r2SCAN predicts that the (31-2) surface of Hf4N5 (C2/m) has a work function φ of 2.47 eV. r2SCAN gives B20 manganese monosilicide a calculated VBM–CBM gap of 0.00 eV. Experiment gives MnSi (P213) a band gap of 0 eV (a metal, no gap).